Calculated properties

B2 CdCa was studied in DFT (PBE), where its cell volume per atom equals 28.4 Å^3/atom.
orthorhombic ZnMg<sub>3</sub>S<sub>4</sub> (space group Cmmm) was studied in SevenNet-0 (machine-learned potential), where its cell volume per atom equals 17.5 Å^3/atom.